Q: What does HSE06 give for interstitial fluorine in baddeleyite-type HfO2 (total magnetic moment 2 μB for q = +1 and 1 μB for q = 0, metastable configuration at q = 0) (remark: the same atoms are lower as another defect; such energies were too low in their lab check)?
A: The vertical PL energy, conduction band electron captured by the defect at q = +1 is 3.58 eV.

Q: What does HSE06 give for a sulfur-vacancy complex (V(Si)–S(Si)) in diamond cubic Si (total spin moment of 1 μB in the +1 charge state and 0 μB in the 0 charge state) (remark: the spin is unsure; such energies were too low in their lab check)?
A: The vertical PL energy, conduction band electron captured by the defect at q = +1 is 0.29 eV, the Franck-Condon photoionization energy for electron release from charge 0 is 0.86 eV, the vertical transition energy for radiative hole capture, initial charge state 0 is 0.28 eV and the vertical optical transition energy for hole ionization at q = +1 is 0.85 eV.